Computed values

At the MS-PBEl level, a neutral S-on-As antisite in La₆As₂SeS₃ (C2/m) (36-atom supercell, elemental reference states) (remark: doubtful: it includes the strain energy of another functional's geometry) shows a formation energy E_f of -0.9 eV. According to GGA-PBEsol, Ru at the vanadium position in Hf₃Ti₂VN₆ (P3m1) (sublattice concentration 1/4) has an electronic DOS in a window of about ±0.4 eV centered on the Fermi energy of 0.400 states/eV per atom, a spin polarization P close to the Fermi level of 4.44 %, a total spin moment ms of the cell of 1.595 μB and a maximum site-projected spin moment of 0.396 μB. At the GGA-PBEsol level, Mn8Ga3Ge (Amm2) shows a formation energy per atom of 0.0 eV atom⁻¹. According to vdW-DF-cx, Ca₃MgAg₂(101) (P4/mmm) (10.4 Å thick layer) (remark: doubtful: it includes the strain energy of another functional's geometry) has a specific surface energy of 1.0 J m⁻². At the vdW-DF-cx level, MgRuIrSn (F-43m) shows an electronic DOS in a window of about ±0.4 eV centered on the Fermi energy of 0.482 states/eV per atom. At the r2SCAN+rVV10 level, Fe at the Si position (site 1 of 3) in orthorhombic BaSi₂ (sublattice concentration 1/32) shows a calculated maximum gap around the Fermi energy of 0.449 eV and a calculated occupied-unoccupied gap of 0.449 eV. When undoped BaSi2 (orthorhombic, BaSi2 type, Pnma) is measured, the band gap is 1.3 eV (300 K, indirect; one of two listed values). According to GGA-PBEsol, Pd₃AuSb₈(0001) (R-3) (3.8 Å thick layer) has a specific surface energy of 0.5 J m⁻². At the GGA-PBEsol level, Sb at the Sn position in Ba₃Pt₄Sn₄ (I-43m) (doped with 12.5% antimony) shows an electronic DOS in a window of about ±0.4 eV centered on the Fermi energy of 0.577 states/eV per atom. At the HSE level, Cu₅Ge(100) (Cmmm) (5.5 Å thick layer) (remark: doubtful) shows an electronic DOS in a window of about ±0.2 eV centered on the Fermi energy of 0.363 states/eV per atom. According to GGA-PBEsol, KLi₂AsBr₆ (R-3) has a CBM effective mass of 0.79 mₑ. According to HSE, ε-Ti₂N(110) (P4₂/mnm) (3.5 Å thick layer) has a calculated bandgap of 0.0 eV. According to SevenNet-l3i5 (machine-learned potential), Sc2InSi2 (P4/mbm) has an incompressibility of 89 GPa. At the r²SCAN level, a film, in (11-20) orientation, of CoCuSn₄ (~9 Å thick ({110} of the parent cubic lattice), outermost Sn replaced by In) shows a work function Φ of 4.3 eV. According to HSE, O at the C position (site 2 of 8) in TaNbC₂ (R3m) (doped with 12.5% oxygen) has an electronic DOS in a window of about ±0.4 eV centered on the Fermi energy of 0.286 states/eV per atom. According to GGA-PBEsol, Ce₂Pd₂In (P4/mbm) has a lattice parameter a of 7.679 angstrom and a unit-cell edge length c of 3.764 angstrom. At the rigid-ion Morse (force field) level, SnSi₃O₈ (Immm) shows a highest zone-center phonon frequency of the computed cell of 1051 cm⁻¹. According to r²SCAN, P at the N position (next to 3 Mg and 3 Mo) in MgZnMo₂N₄ (P-3m1) (sublattice concentration 1/16) has a lattice parameter a of 2.936 angstrom, a unit-cell edge length c of 10.97 angstrom, an average bond length at the dopant site (6 nearest neighbors) of 2.308 angstrom and a ΔV/V (per-atom volumes) of 3.959 %. According to PBEsol+DMFT, the (010) surface of La2CoPtGe4 (Amm2) (4.3 Å film) has a largest persistent d-electron local moment in the paramagnet of 0.193 μB, a largest instantaneous d-electron local moment of 1.467 μB and a mass enhancement m*/m of 1.101. At the HSE level, IrCo₅(10-10) (P-62m) (11.3 Å thick layer) shows an electronic DOS in a window of about ±0.2 eV centered on the Fermi energy of 0.206 states/eV per atom, a spin polarization P close to the Fermi level of 12.69 % and a maximum site-projected spin moment of 2.173 μB. According to optB86b-vdW, Ta₄NiP(101) (P4/mcc) (7.6 Å thick layer) (remark: doubtful: it includes the strain energy of another functional's geometry) has a specific surface energy of 2.8 J m⁻². At the r2SCAN+SOC level, the (110) surface of Pt2Au (I4/mmm) (7.9 Å film) (remark: doubtful: it includes the strain energy of another functional's geometry) shows a specific surface energy of 1.7 J m⁻². At the HSE level, O at the N position (site 4 of 5) in Ti₆Cr₂C₃N₅ (P1) (sublattice concentration 1/10) (remark: doubtful: it includes the strain energy of another functional's geometry) shows an energy of substitution of -1.5 eV. At the DFT-LDA level, Ag₂SnSe₃(010) (Fdd2) (12.8 Å thick layer) shows a calculated bandgap of 0.3 eV. In the lab, bulk Ag2SnSe3 (phase not stated) shows a band gap of 0.81 eV (293 K, photoelectric measurements). According to rMS-RPBEl, MnO (P4₂/mmc) has an electronic DOS in a window of about ±0.4 eV centered on the Fermi energy of 0.449 states/eV per atom, a spin polarization P close to the Fermi level of 26.99 % and a maximum site-projected spin moment of 3.542 μB. Experimentally, MnO (Fm-3m) has an ordered moment of 4.58 μB (for Mn).